Simulation summary

Task: estimate the r²SCAN with HSE06 band edges result for interstitial Ta in 4H-SiC (space group P63mc) (remark: a lower state may be missing).
Answer: lower limit of the stable charge states -1 e

Q: What does r²SCAN with HSE06 band edges give for Ru at an interstitial site (Ru_i) in B-niobium pentoxide (remark: a lower state may be missing; a further charge may be stable)?
A: The lower limit of the stable charge states is 1 e.

Task: estimate the r²SCAN with HSE06 band edges result for W at an interstitial site (W_i) in α-calcium fluoride (remark: a lower state may be missing; a further charge may be stable).
Answer: lower limit of the stable charge states 0.00 e

Task: estimate the HSE06 result for Sn-site Ca (Ca_Sn) in zinc orthostannate (Zn2SnO4) (space group P4122).
Answer: lower limit of the stable charge states -2 e

Task: estimate the DD-RSH-CAM result for As at an interstitial site (As_i) in polar orthorhombic hafnium oxide (space group Pca21) (remark: a lower state may be missing; the guest may have taken a host atom's site; this method missed its lab check).
Answer: lower limit of the stable charge states -3 e

Q: What does DD-RSH-CAM give for Ge-site Pt (Pt_Ge) in zinc-blende Ge0.5Si0.5 (space group F-43m) (remark: a charge may not be stable)?
A: The lower limit of the stable charge states is -2 e.

Q: What does r²SCAN with HSE06 band edges give for P at an interstitial site (P_i) in zinc oxide (ZnO) (remark: a lower state may be missing; a further charge may be stable)?
A: The lower limit of the stable charge states is 0.00 e.

Task: estimate the HSE06 result for Cd on Ge's site in GeSi3 (space group P-4m2) (an ordered alloy) (remark: a charge may not be stable; a further charge may be stable; this method missed its lab check).
Answer: lower limit of the stable charge states -2 e

Task: estimate the HSE06 result for Co at an interstitial site (Co_i) in gallium phosphide (GaP) (remark: a lower state may be missing; a charge may not be stable; this method missed its lab check).
Answer: lower limit of the stable charge states -1 e

Task: estimate the r²SCAN with HSE06 band edges result for interstitial Ni in MgO (space group Fm-3m) (remark: a lower state may be missing; a further charge may be stable).
Answer: lower limit of the stable charge states 0.00 e

Q: What does HSE06 give for In on Mo's site in 3R-MoS2 (space group R3m) (remark: a charge may not be stable; not checked against measurements)?
A: The lower limit of the stable charge states is -3 e.

Q: What does r²SCAN with HSE06 band edges give for Zr-site Y (Y_Zr) in ordered Hf0.5Zr0.5O2 (space group P21) (ordered phase of the alloy) (remark: this method missed its lab check)?
A: The lower limit of the stable charge states is -1 e.

Q: What does HSE06 give for S-site As (As_S) in zinc-blende cadmium sulfide (remark: a further charge may be stable; not checked against measurements)?
A: The lower limit of the stable charge states is -1 e.

Q: What does HSE06 give for Ti-site Na (Na_Ti) in tetragonal barium titanate (remark: the perfect host is probably unstable at 0 K)?
A: The lower limit of the stable charge states is -3 e.

Q: What does DD-RSH-CAM give for interstitial Cl in 1T-HfS2 (space group P-3m1) (remark: a lower state may be missing; this method missed its lab check)?
A: The lower limit of the stable charge states is -1 e.

Q: What does r²SCAN with HSE06 band edges give for B-site Cr (Cr_B) in cubic boron arsenide (remark: a further charge may be stable; a charge may not be stable; this method missed its lab check)?
A: The lower limit of the stable charge states is -2 e.